Calculated properties

| Compound | Theory | Remark | Thermodynamic energy threshold E_thr at 0 K [eV] |
|---|---|---|---|
| electron-induced heterolytic cleavage IrO2I2 → IrO2I⁺ + I⁻ in the gas phase | r²SCAN-D4//ωB97X-D3(BJ) | not checked against measurements | 7.28 |